Calculations on a neutral Si self-interstitial (Si_i) in Co3NiSi8 (space group No. 65) (relative to the pure elements, supercell of 24 atoms) with DFT (PBEsol) yield a defect formation energy of 3.2 eV.

Calculations on a neutral Si self-interstitial (Si_i) in GeSi5N8 (space group No. 6) (relative to the pure elements, supercell of 28 atoms) with PET-OMat-S (machine-learned potential) yield a defect formation energy of 5.2 eV.

Calculations on a neutral Cd-on-Zn antisite (site 2 of 2) in CdZnO2 (space group P3m1) (32-atom cell, from the pure elements) with r2SCAN meta-GGA yield a defect formation energy of 0.9 eV.

With DFT-LDA, we obtain for a neutral Al vacancy (site 3 of 3) in Al6P5N (space group P31m) (36-atom cell, from the pure elements) (remark: doubtful: it includes the strain energy of another functional's geometry) a defect formation energy of 4.6 eV.

With DFT (PBEsol), we obtain for a neutral Mg vacancy in MgAl2 (space group P-3m1) (24-atom cell, Al-rich) a defect formation energy of 0.8 eV.

With DFT (PBE), we obtain for a neutral C vacancy (VC) in Hf4C3N (space group No. 221) (relative to the pure elements, supercell of 32 atoms) a defect formation energy of 1.5 eV.

With DFT (PBE), we obtain for a neutral Se-on-Te antisite defect (SeTe) (site 1 of 3) in NbSeTe (space group No. 8) (relative to the pure elements, supercell of 27 atoms) (remark: doubtful: it includes the strain energy of another functional's geometry) a defect formation energy of -1.0 eV.

Calculations on a neutral Sc vacancy in Sc2TiSiO7 (space group Cm) (33-atom cell, from the pure elements) with SevenNet-0 (machine-learned potential) yield a defect formation energy of 13.2 eV.

With DFT (PBE), we obtain for a neutral Ir vacancy in C15 ScIr2 (space group Fd-3m) (24-atom cell, Ir-rich) (remark: doubtful: it includes the strain energy of another functional's geometry) a defect formation energy of 1.8 eV.

Calculations on a neutral Hf vacancy (VHf) in TiHfPb2O6 (space group No. 99) (relative to the pure elements, supercell of 40 atoms) with r²SCAN+rVV10 (remark: doubtful: it includes the strain energy of another functional's geometry) yield a defect formation energy of 14.6 eV.

Calculations on a neutral P vacancy (VP) (next to 4 In) in GaIn3P3Sb (space group No. 6) (relative to the pure elements, supercell of 32 atoms) with PBE+D3(BJ) (remark: doubtful: it includes the strain energy of another functional's geometry) yield a defect formation energy of 1.3 eV.

With PET-OMat-S+D3(BJ) (machine-learned potential), we obtain for a neutral Al-on-As antisite defect (AlAs) (next to 2 Al and 2 Ga) in AlGaIn2As4 (space group No. 25) (relative to the pure elements, supercell of 32 atoms) a defect formation energy of 2.7 eV.

With MACE-MPA-0 (machine-learned potential), we obtain for a neutral Ti vacancy (VTi) in Pt2TiSe6 (space group No. 164) (relative to the pure elements, supercell of 36 atoms) (remark: doubtful: it includes the strain energy of another functional's geometry) a defect formation energy of 4.0 eV.

Calculations on a neutral Ba-on-In antisite defect (BaIn) in In2BaSiGe (space group No. 107) (relative to the pure elements, supercell of 25 atoms) with DFT (PBEsol) (remark: doubtful) yield a defect formation energy of 0.0 eV.

Calculations on a neutral Ge-on-Sn antisite defect (GeSn) in Si2GeSn (space group No. 160) (relative to the pure elements, supercell of 52 atoms) with DFT-LDA (remark: doubtful: it includes the strain energy of another functional's geometry) yield a defect formation energy of 0.0 eV.

Calculations on a neutral Ta-on-Nb antisite defect (TaNb) in NbTaAsP (space group No. 44) (relative to the pure elements, supercell of 36 atoms) with rev-vdW-DF2 (remark: doubtful: it includes the strain energy of another functional's geometry) yield a defect formation energy of 0.2 eV.

With PET-OMat-S (machine-learned potential), we obtain for a neutral Na vacancy (VNa) in Na2FBr (space group No. 166) (relative to the pure elements, supercell of 52 atoms) a defect formation energy of 2.3 eV.

Calculations on a neutral Pd-on-Ni antisite defect (PdNi) in L12 PdNi3 (space group No. 221) (supercell size: 32 atoms, chemical potential limit: Pd-rich) with DFT (PBE) yield a defect formation energy of 0.2 eV.

Calculations on a neutral Pt vacancy (VPt) in L11 CuPt (space group No. 166) (supercell size: 32 atoms, chemical potential limit: Pt-rich) with SevenNet-0 (machine-learned potential) yield a defect formation energy of 1.3 eV.

With LAK, we obtain for a neutral In-on-Ga antisite defect (InGa) in Al2GaInO6 (space group No. 146) (relative to the pure elements, supercell of 40 atoms) (remark: doubtful: it includes the strain energy of another functional's geometry) a defect formation energy of 1.0 eV.

With PET-OMat-S (machine-learned potential), we obtain for a neutral As-on-P antisite defect (AsP) in In2PAs (space group No. 115) (relative to the pure elements, supercell of 32 atoms) a defect formation energy of 0.0 eV.

Calculations on a neutral Sc-on-Mg antisite defect (ScMg) (7-fold site) in ScMg4RbAs4 (space group No. 10) (relative to the pure elements, supercell of 30 atoms) with SevenNet-0 (machine-learned potential) yield a defect formation energy of -1.2 eV.

Calculations on a neutral Sc-on-La antisite defect (ScLa) in ScLaSb (space group No. 139) (relative to the pure elements, supercell of 30 atoms) with DFT (PBEsol) yield a defect formation energy of 0.7 eV.

With DFT (PBE), we obtain for a neutral Al self-interstitial (Al_i) in Al2InScO6 (space group No. 164) (relative to the pure elements, supercell of 30 atoms) (remark: doubtful: it includes the strain energy of another functional's geometry) a defect formation energy of 6.7 eV.